First-principles data

Crystal & System & Theory & Remark & O 1s binding energy shift without final-state effects, relative to the O average in the defect-free film [eV] & O 1s binding energy shift without final-state effects, relative to the same atom in the absence of the defect [eV] \\
\hline
amorphous InGaZnO4 & O atom (bonded to 2 In, 1 Ga and 1 Zn; 3.89 Å from the defect) at interstitial H (charge -1; as a hydroxyl; nearest metals Ga at 2.3 Å, In at 2.4 Å, Ga at 2.4 Å, Ga at 2.6 Å and In at 3.0 Å) & r2SCAN & not checked against measurements; a learned potential made the glass; metals trap two of the electrons, and in HSE06 such forms are almost never as stable as charge +1; includes a lasting rearrangement of the glass; without the cell's charged background, about 0.2 eV higher per unit of positive charge; with the core hole its sign may differ & 0.78 & 0.16 \\